Simulation summary

According to r²SCAN, a Ga atom (bonded to 5 O; 3.83 Å from the defect) at an O vacancy (charge +2; the missing O was bonded to 1 In, 1 Ga and 1 Zn; nearest metals In at 2.1 Å, Ga at 2.3 Å, Zn at 2.4 Å, In at 3.0 Å and In at 3.4 Å) in InGaZnO4 (amorphous) (remark: such values missed their lab check; a learned potential made the glass; the sign means little, as η is near 1) has a ⁷¹Ga quadrupole coupling C_Q (eQV_zz/h) of -24.0 MHz and an electric field gradient asymmetry parameter of 0.92.